Simulation summary

## Hf3Ir2AuAl3 in P-62m, 197Au Mössbauer spectrum
r2SCAN results
quadrupole splitting ΔEQ of Au: 3.03 mm/s
electric field gradient Vzz at Au: 28.6 ×10²¹ V/m²
EFG asymmetry parameter η at the Au site: 0.00

## SrCaZnAsP in Cmc21
HSE06 + spin-orbit coupling results
intrinsic carrier concentration at 600 K: 4.1e+13 cm^-3

## interface between a-AlO₀.₆N₀.₆ and monolayer WSe₂
r2SCAN with hybrid band edges results
remark: a learned potential made the glass; this method failed its lab check
valence band offset (barrier for holes): 2.036 eV

## BaAg2PdF6 in C2/m, La on Ba's site, in the growth that favours it most
r2SCAN with HSE06 band edges results
remark: further charges may be stable
defect formation energy at mid-gap: 1.46 eV

## Ba2 Li1 N4 Re1 in P2₁/m, C substitutional on N, 2e site, x = 0.38, y = 0.25, z = 0.63, in the growth limit that most favours the defect
r2SCAN with HSE06 band edges results
defect formation energy at mid-gap: 1.67 eV

## Cl4 Cs1 Li1 Mn1 in P2₁/m
r2SCAN + spin-orbit coupling results
Mn orbital magnetic moment (spin quantization axis along [−0.62 0 1]): 0.006 Bohr magnetons
m_orb(Mn) for M ∥ b: 0.005 Bohr magnetons

## Fr3KHg2F9 in P-3m1
r2SCAN results
width of the magnon spectrum: 1120 meV

## Au4 V1 in I4/m
r2SCAN + spin-orbit coupling results
V orbital magnetic moment (spin quantization axis along [−0.29 0.80 1]): 0.036 Bohr magnetons
Au orbital magnetic moment (spin quantization axis along [−0.29 0.80 1]): 0.000 Bohr magnetons
V orbital magnetic moment (spin quantization axis along [1 0.31 0.10]): 0.018 Bohr magnetons
Au orbital magnetic moment (spin quantization axis along [1 0.31 0.10]): 0.004 Bohr magnetons

## Ba2 P2 Si1 in P2₁/c, hole transport
HSE06 + spin-orbit coupling results
maximum S²σ/τ at 300 K: 4.0 ×10¹⁰ W/(m K² s)

## Ti2PtGe2 in C2/m
r2SCAN results
electric field gradient Vzz at Pt: 12.9 ×10²¹ V/m²
EFG asymmetry parameter η at the Pt site: 0.18

## As1 Nb1 O5 in P4/n, As on the Nb site, at the defect's most favorable μ limit
r2SCAN with HSE06 band edges results
remark: further charges may be stable
defect formation energy ΔHD,q (q = +1, EF = EV): -0.43 eV
defect formation energy ΔHD,q (q = 0, EF = EV): 1.39 eV
defect formation energy ΔHD,q (q = -1, EF = EV): 4.80 eV
defect formation energy ΔHD,q (q = -2, EF = EV): 8.20 eV

## Cl6 Co1 Cs1 Pu1 in P2₁
r2SCAN+U+rVV10 results
distance to the convex hull: 68 meV atom⁻¹
calculated density: 3.98 g/cc
E_form (SOC): -1.896 eV/atom

## Ru2 Th1 in Fd3̄m
r2SCAN + spin-orbit coupling results
magnetocrystalline anisotropy K: -0.19 MJ/m³
E_MAE: -0.043 meV per magnetic atom

## Pd4 Pt1 in I4/m
r2SCAN + spin-orbit coupling results
magnetocrystalline anisotropy K: -7.35 MJ/m³
E_MAE: -0.69 meV per magnetic atom

## CdZnSi2P4 in I-4
r2SCAN results
hole polaron effective mass: 0.57 mₑ

## Cl2 Cs2 S2 U1 in I4/mmm
r2SCAN+rVV10 results
electric field gradient Vzz at Cs: -3.20 ×10²¹ V/m²
EFG asymmetry parameter η at the Cs site: 0.03
abs(CQ) for Cs: 0.266 MHz
highest Cs NQR frequency: 0.057 MHz
electric field gradient Vzz at S: -0.41 ×10²¹ V/m²
EFG asymmetry parameter η at the S site: 0.05

## Ga1 Hf1 Pt1 in P6̄2m
r2SCAN results
EFG asymmetry parameter η at the Hf site: 0.82

## Al1 Co8 in I4/mmm
r2SCAN + spin-orbit coupling results
local orbital moment on Al for spin quantisation along the c axis: -0.002 Bohr magnetons
Al orbital magnetic moment (spin quantization axis along a): -0.002 Bohr magnetons

## Ir1 Ni1 Ta2 in P4/mmm, 193Ir Mössbauer resonance
r2SCAN results
quadrupole splitting ΔEQ of Ir: -1.66 mm/s
electric field gradient Vzz at Ir: -10.7 ×10²¹ V/m²
EFG asymmetry parameter η at the Ir site: 0.00

## As2 Ba1 In2 in P2/m
HSE06 + spin-orbit coupling results
Seebeck coefficient along the maximum-conductivity direction at zero doping and T = 300 K: -222 uV/K
zero-doping Seebeck coefficient at 300 K in the second most conductive principal direction: -846 uV/K

## alpha-quartz SiO2 in P3221, F on O's site next to N on O's site
HSE06 results
remark: F_O–N_O(-1) is lower with its parts further apart
metastable charge-state transition level (−1/−2) referenced to the VBM: 5.40 eV
metastable charge-state transition level (−1/−2) under the CBM: 2.40 eV

## Ir1 Sc2 Si1 in Amm2, 193Ir Mössbauer resonance
r2SCAN results
quadrupole splitting ΔEQ of Ir: -3.56 mm/s
electric field gradient Vzz at Ir: -21.1 ×10²¹ V/m²
EFG asymmetry parameter η at the Ir site: 0.76

## B1 Mg1 in R3̄m
r2SCAN results
daylight transmission at 10 nm thickness: 40 %

## Au1 Cu1 S1 in Cmcm
r2SCAN results
abs(CQ) for Au: 556 MHz
highest Au NQR frequency: 279 MHz